Computed values

We ran r2SCAN meta-GGA on potassium yttrium rhodium oxide (K3Y2RhO6) in C2/m and found that its energy spacing of the two uppermost valence bands is 0.01 eV.

When Zn4Se3S in P-43m is calculated with r2SCAN meta-GGA, the energy spacing of the two uppermost valence bands is 0.00 eV.

When sodium indium rhodium oxide (Na3In2RhO6) in C2/m is calculated with r2SCAN meta-GGA, the energy spacing of the two uppermost valence bands is 0.01 eV.

When AgGe2AsS6 in C2/c is calculated with r2SCAN meta-GGA, the energy spacing of the two uppermost valence bands is 0.30 eV.

When KNbO(P2O7) in P21/c is calculated with r2SCAN meta-GGA, the energy spacing of the two uppermost valence bands is 0.00 eV.

When uranium vanadium oxide (UV2O8) in Pnma is calculated with r2SCAN meta-GGA, the energy spacing of the two uppermost valence bands is 0.00 eV.

We ran r2SCAN meta-GGA on TlEr2Cu3S5 in Cmcm and found that its energy spacing of the two uppermost valence bands is 0.00 eV.

We ran r2SCAN+rVV10 on barium thorium zirconium arsenide (Ba3Th2ZrAs6) in C2/m and found that its energy spacing of the two uppermost valence bands is 0.00 eV.

We ran r2SCAN meta-GGA on sodium barium aluminum sulfide (NaBaAlS3) in Pnma and found that its energy spacing of the two uppermost valence bands is 0.00 eV.

We ran r2SCAN meta-GGA on K2MoO6Se in P21/c and found that its energy spacing of the two uppermost valence bands is 0.00 eV.

When YLiRb2At6 in Fm-3m is calculated with r2SCAN+rVV10, the energy spacing of the two uppermost valence bands is 0.00 eV.

When bismuth cadmium indium chloride (BiCdInCl6) in P-31c is calculated with r2SCAN+rVV10, the energy spacing of the two uppermost valence bands is 0.37 eV.

When IrAsTe in P21/c is calculated with r2SCAN meta-GGA, the energy spacing of the two uppermost valence bands is 0.77 eV.

We ran r2SCAN+rVV10 on C10H12N2O in P-1 and found that its energy spacing of the two uppermost valence bands is 0.02 eV.

We ran r2SCAN+rVV10 on thallium zinc indium chloride (TlZnInCl4) in P21/m and found that its energy spacing of the two uppermost valence bands is 0.00 eV.

When magnesium aluminum oxide (MgAl6O10) in Cm is calculated with r2SCAN meta-GGA, the energy spacing of the two uppermost valence bands is 0.74 eV.

We ran r2SCAN+rVV10 on potassium magnesium tin sulfide (K2MgSnS4) in I-4 and found that its energy spacing of the two uppermost valence bands is 0.32 eV.

We ran r2SCAN meta-GGA on strontium dysprosium sulfide (SrDy2S4) in Pnma and found that its energy spacing of the two uppermost valence bands is 0.03 eV.

When TlIO4 in I41/a is calculated with r2SCAN meta-GGA, the energy spacing of the two uppermost valence bands is 0.14 eV.

We ran r2SCAN meta-GGA on Aurivillius-phase W2Bi2O9 in Pbcn and found that its energy spacing of the two uppermost valence bands is 0.00 eV.

We ran r2SCAN+rVV10 on rubidium dysprosium thulium sulfide (Rb3Dy2TmS6) in C2/m and found that its energy spacing of the two uppermost valence bands is 0.00 eV.

We ran r2SCAN+rVV10 on cesium rubidium yttrium selenide (CsRbY2Se4) in P-6m2 and found that its energy spacing of the two uppermost valence bands is 0.00 eV.

When Ba2Al6O11 in Pnnm is calculated with r2SCAN meta-GGA, the energy spacing of the two uppermost valence bands is 0.00 eV.

We ran r2SCAN meta-GGA on KAgGeF6 in P312 and found that its energy spacing of the two uppermost valence bands is 0.00 eV.

When Bi6Cr2O15 in Ccc2 is calculated with r2SCAN meta-GGA, the energy spacing of the two uppermost valence bands is 0.00 eV.

We ran r2SCAN meta-GGA on YF3 in P63/mmc and found that its energy spacing of the two uppermost valence bands is 0.18 eV.

When RaSbO2I in Cmcm is calculated with r2SCAN+rVV10, the energy spacing of the two uppermost valence bands is 0.78 eV.

When cesium yttrium scandium selenide (Cs2YScSe4) in P-3m1 is calculated with r2SCAN+rVV10, the energy spacing of the two uppermost valence bands is 0.00 eV.

When lithium mercury zirconium fluoride (Li2HgZrF8) in I-4 is calculated with r2SCAN meta-GGA, the energy spacing of the two uppermost valence bands is 0.12 eV.

When sodium cerium copper sulfide (Na2CeCu2S4) in C2/m is calculated with r2SCAN meta-GGA, the energy spacing of the two uppermost valence bands is 0.33 eV.

We ran r2SCAN+rVV10 on Y2OTe2 in Ibam and found that its energy spacing of the two uppermost valence bands is 0.28 eV.

When BiBa4PBr2 in P2/m is calculated with r2SCAN+rVV10, the energy spacing of the two uppermost valence bands is 0.27 eV.